Simulation summary

Ti6Bi2P [P-62m] | r²SCAN | enthalpy of formation -0.56 eV/atom
VTe5 [Cmcm] | r²SCAN | enthalpy of formation -0.21 eV/atom
Cr2Ir2C [R-3m] | r²SCAN | enthalpy of formation -0.08 eV/atom
CoAlF5 [Immm] | PBE0 | enthalpy of formation -3.19 eV/atom
VMn2NiP2 [Pmc21] | r²SCAN | enthalpy of formation -0.68 eV/atom
Kurrol's salt (NaPO3) [P21/c] | r²SCAN | enthalpy of formation -2.40 eV/atom [observed: NaPO3 (phase not stated): formation enthalpy = -1207 kJ/mol (298.15 K)]
Ta3GaSi [Cmmm] | r²SCAN | enthalpy of formation -0.52 eV/atom
Rb2Sn2O3 [R-3m] | r²SCAN+rVV10 | enthalpy of formation -1.62 eV/atom
double perovskite Sr2MnTeO6 [P21/c] | r²SCAN+U | enthalpy of formation -2.42 eV/atom
scheelite CaWO4 | r²SCAN+U | enthalpy of formation -2.81 eV/atom [observed: formation enthalpy = -387 kcal/mol (298 K)]
RhAg8 [I4/mmm] | r²SCAN | enthalpy of formation 0.08 eV/atom
ordered Sr0.5Ca0.5CO3 [Pmc21] | r²SCAN | enthalpy of formation -2.44 eV/atom